Q: What does ωB97M-V//ωB97X-D3(BJ) give for gaseous Si(NH2)3 (name: triamidosilicon) (remark: not checked against measurements)?
A: The IE_v is 6.66 eV, the IP_ad is 5.23 eV, the EA_v is 0.19 eV, the adiabatic electron affinity is 0.81 eV and the anion VDE is 1.50 eV.

Task: estimate the ωB97M-V//ωB97X-D3(BJ) result for gaseous SiH3(OAc) (name: (acetato)silane) (remark: not checked against measurements).
Answer: IE_v 10.67 eV and ionization energy (adiabatic, cation in loosely held pieces) 9.86 eV

Q: What does PBE0-D3(BJ)//ωB97X-D3(BJ) give for gaseous W(NH2)2 (name: diamidotungsten) (remark: not checked against measurements; a ground state's spin is unsure)?
A: The IE_v is 7.42 eV, the IP_ad is 6.47 eV, the EA_v is 0.48 eV and the adiabatic electron affinity is 0.54 eV.

Q: What does PBE0-D3(BJ)//ωB97X-D3(BJ) give for gaseous GaMe3(AsH3) (name: (arsine)trimethylgallium) (remark: not checked against measurements)?
A: The IE_v is 8.82 eV and the IP_ad is 7.89 eV.

Task: estimate the CCSD(T)//ωB97X-D3(BJ) result for gaseous ZnMe(O2CH) (name: (formato)(methyl)zinc) (remark: not checked against measurements).
Answer: IE_v 10.52 eV, IP_ad 9.82 eV, adiabatic electron affinity 0.04 eV and anion VDE 1.19 eV

Q: What does r²SCAN-D4//ωB97X-D3(BJ) give for gaseous TiF3(NMe2) (name: (dimethylamido)trifluorotitanium) (remark: not checked against measurements)?
A: The IE_v is 9.18 eV, the IP_ad is 8.59 eV, the EA_v is 0.20 eV, the adiabatic electron affinity is 0.67 eV and the anion VDE is 1.25 eV.

Q: What does B2GP-PLYP-D3(BJ)//ωB97X-D3(BJ) give for gaseous SiMe3(NEt2) (name: (diethylamino)trimethylsilane) (remark: not checked against measurements)?
A: The IE_v is 7.75 eV and the IP_ad is 7.36 eV.

Q: What does ωB97M-V//ωB97X-D3(BJ) give for gaseous CoF(OH) (name: fluoro(hydroxo)cobalt) (remark: not checked against measurements; not a one-electron transition, so may not be a spectrum's first strong band)?
A: The IE_v is 10.55 eV.

Q: What does CCSD(T)//ωB97X-D3(BJ) give for gaseous pyrrolidine?
A: The IE_v is 9.00 eV and the IP_ad is 7.98 eV.

Task: estimate the ωB97M-V//ωB97X-D3(BJ) result for gaseous SiH3F (name: fluorosilane).
Answer: IE_v 12.65 eV

Task: estimate the ωB97M-V//ωB97X-D3(BJ) result for gaseous ZrO2 (name: zirconium dioxide) (remark: not checked against measurements).
Answer: IE_v 9.23 eV, EA_v 1.48 eV, adiabatic electron affinity 1.54 eV and anion VDE 1.61 eV

Q: What does r²SCAN-D4//ωB97X-D3(BJ) give for gaseous InCl3(NH3) (name: amminetrichloroindium) (remark: not checked against measurements)?
A: The IE_v is 10.34 eV, the IP_ad is 9.91 eV, the EA_v is 0.52 eV, the adiabatic electron affinity is 1.60 eV and the anion VDE is 2.74 eV.

Q: What does B2GP-PLYP-D3(BJ)//ωB97X-D3(BJ) give for gaseous P(vinyl)2 (name: divinylphosphorus) (remark: not checked against measurements)?
A: The IE_v is 7.35 eV, the IP_ad is 7.30 eV, the EA_v is 1.22 eV, the adiabatic electron affinity is 1.36 eV and the anion VDE is 1.39 eV.

Q: What does PBE0-D3(BJ)//ωB97X-D3(BJ) give for gaseous AlMe2(SiMe3) (name: dimethyl(trimethylsilyl)aluminium) (remark: not checked against measurements)?
A: The IE_v is 8.07 eV, the IP_ad is 7.29 eV, the adiabatic electron affinity is 0.35 eV and the anion VDE is 1.01 eV.

Task: estimate the PBE0-D3(BJ)//ωB97X-D3(BJ) result for gaseous ZrI4 (name: zirconium tetraiodide).
Answer: IE_v 9.17 eV

Task: estimate the B2GP-PLYP-D3(BJ)//ωB97X-D3(BJ) result for gaseous AsH2(OtBu) (name: (tert-butoxy)arsine) (remark: not checked against measurements).
Answer: IE_v 9.60 eV

Q: What does CCSD(T)//ωB97X-D3(BJ) give for gaseous AlH2(NMe2) (name: (dimethylamido)dihydridoaluminium)?
A: The IE_v is 8.65 eV.

Task: estimate the r²SCAN-D4//ωB97X-D3(BJ) result for gaseous RuClBr2 (name: dibromochlororuthenium) (remark: not checked against measurements).
Answer: IE_v 8.99 eV, EA_v 2.78 eV, adiabatic electron affinity 3.41 eV and anion VDE 3.76 eV

Q: What does CCSD(T)//ωB97X-D3(BJ) give for gaseous TaI (name: tantalum monoiodide) (remark: not checked against measurements; a ground state's spin is unsure)?
A: The IE_v is 6.91 eV and the IP_ad is 6.86 eV.

Q: What does PBE0-D3(BJ)//ωB97X-D3(BJ) give for gaseous Fe(PF3)3 (name: tris(trifluorophosphine)iron) (remark: not checked against measurements)?
A: The IE_v is 8.29 eV, the IP_ad is 6.96 eV and the EA_v is 1.69 eV.

Q: What does r²SCAN-D4//ωB97X-D3(BJ) give for gaseous IrCp(NH3) (name: ammine(cyclopentadienyl)iridium) (remark: not checked against measurements)?
A: The IE_v is 5.75 eV, the IP_ad is 5.73 eV, the adiabatic EA with rearrangement of the anion is 0.32 eV and the vertical detachment energy of the rearranged anion is 0.76 eV.

Task: estimate the CCSD(T)//ωB97X-D3(BJ) result for gaseous TaHCl3 (name: trichlorohydridotantalum) (remark: not checked against measurements).
Answer: IE_v 7.67 eV, IP_ad 7.34 eV, EA_v 1.35 eV, adiabatic electron affinity 1.65 eV and anion VDE 2.00 eV

Q: What does ωB97M-V//ωB97X-D3(BJ) give for gaseous HfOI2 (name: diiodooxohafnium) (remark: not checked against measurements)?
A: The IE_v is 10.02 eV, the IP_ad is 9.42 eV and the adiabatic electron affinity is 2.26 eV.

Task: estimate the PBE0-D3(BJ)//ωB97X-D3(BJ) result for gaseous InH3 (name: indium trihydride) (remark: not checked against measurements).
Answer: IE_v 10.46 eV, ionization energy (adiabatic, cation in loosely held pieces) 9.46 eV, EA_v 0.39 eV, adiabatic electron affinity 0.58 eV and anion VDE 1.16 eV